Simulation summary

tricarbonyl(2,3-dimethylbutadiene)ruthenium adsorbed on α-cristobalite SiO2(101) with 2.4 OSiMe3 and 2.4 OH per nm², intact molecule, surface coverage 0.61 nm^-2; r2SCAN+rVV10 (remark: not checked against measurements; distant slab atoms move, so it may depend on the cell's size; one of several forms of this termination); binding energy to the surface (negative if bound): -0.62 eV